Simulation summary

At the rev-vdW-DF2 level, the reaction N2H4* → NH2NH* + H* on Mo(110) precovered with 6.2 Br per nm² (1.12 nm² cell) (remark: this method missed its lab check on clean surfaces' barriers) shows an activation energy from the adsorbed reactant of 0.74 eV, a reverse barrier referenced to the products adsorbed separately of 1.76 eV and a change in transition-state energy from the clean surface, with both energies relative to the gas of 0.39 eV.
At the r²SCAN+rVV10//rev-vdW-DF2 level, the decomposition of surface-bound NBN to surface-bound BN and nitrogen adatom on Ru(0001) (remark: the same calculation in rev-vdW-DF2 missed its lab check) shows an activation energy from the adsorbed reactant of 1.26 eV.